DFT results

Task: estimate the r2SCAN+rVV10//rev-vdW-DF2 result for the reaction CCHC(C)CHC* → CCHCCHC* + C* on Ru(10-11) (remark: not checked against measurements).
Answer: reaction energy (each species adsorbed separately) -0.23 eV

Task: estimate the RPBE//rev-vdW-DF2 result for the reaction MoO(OH)Br2* + H* → MoOBr2* + H2O* on Mo(321) (remark: this method puts whole depositions too far uphill; a pose with a barely broken bond is lower).
Answer: reaction energy (each species adsorbed separately) 1.06 eV